{"compound": "AgAuSn2", "space_group": "P2_1/m", "method": "r2SCAN", "states at the Fermi level per eV per atom of its element (Ag 4d)": 0.053, "states at the Fermi level per eV per atom of its element (Au 5d)": 0.11, "states at the Fermi level per eV per atom of its element (Sn 5s)": 0.10, "states at the Fermi level per eV per atom of its element (Sn 5p)": 0.48}